Calculated properties

1. bond-switch-generated a-SiO₂ of normal density, one CO molecule, at rest in the deepest energy well of a single cell, centered 2.78 Å from the closest atom of the undisturbed matrix, with a closest contact of 2.89 Å between C and O: r2SCAN+rVV10 (remark: the glass is a bond-switching model) highest harmonic frequency of the guest (host atoms fixed) 2180 cm-1, harmonic wavenumber ν̃ of the 2nd highest guest mode in a rigid glass matrix 160 cm-1, 3rd highest harmonic vibrational wavenumber of the guest in the rigid glass 150 cm-1, guest harm. vib. freq. (4th highest, glass fixed) 140 cm-1, guest harm. vib. freq. (5th highest, glass fixed) 90 cm-1, guest harm. vib. freq. (6th highest, glass fixed) 70 cm-1